Simulation summary

tetragonal Ta4N3 [I4/mmm, no. 139] was studied in GAM, where its D(E) averaged from about 0.2 eV below to about 0.2 eV above E_F equals 0.336 states/eV per atom.
monoclinic Ge4Si3C [Pm, no. 6] (-3.6% biaxial strain parallel to (100)) was studied in r2SCAN, where its D(E) averaged from about 0.2 eV below to about 0.2 eV above E_F equals 0.136 states/eV per atom, its energy relative to the unstrained structure equals 34.06 meV per atom and its average in-plane normal stress (+ tensile, − compressive) equals -8.385 GPa.
β-Sn [I4_1/amd, no. 141] (-0.8% biaxial strain parallel to (100)) was studied in OFR2, where its D(E) averaged from about 0.2 eV below to about 0.2 eV above E_F equals 0.455 states/eV per atom, its Fermi velocity averaged over the Fermi surface equals 12.82 10⁵ m/s, its energy relative to the unstrained structure equals 0.763 meV per atom and its average in-plane normal stress (+ tensile, − compressive) equals -0.706 GPa.
Within WC, Ru2Rh [I4/mmm] is found to have a D(E) averaged from about 0.2 eV below to about 0.2 eV above E_F of 0.983 states/eV per atom and a Fermi velocity averaged over the Fermi surface of 5.301 10⁵ m/s.
Within r2SCAN, tetragonal TiMo5Ir2 [P-4m2, no. 115] is found to have a D(E) averaged from about 0.2 eV below to about 0.2 eV above E_F of 0.930 states/eV per atom.
tetragonal Zr4PtAg [P4/mmm, no. 123] was studied in rMS-RPBEl, where its D(E) averaged from about 0.2 eV below to about 0.2 eV above E_F equals 0.545 states/eV per atom.
IrSn2 [Fm-3m] was studied in PBEsol, where its D(E) averaged from about 0.2 eV below to about 0.2 eV above E_F equals 0.441 states/eV per atom and its Fermi velocity averaged over the Fermi surface equals 7.568 10⁵ m/s.
orthorhombic WP2 (+2% biaxial strain parallel to (001)) was studied in WC, where its D(E) averaged from about 0.2 eV below to about 0.2 eV above E_F equals 0.206 states/eV per atom.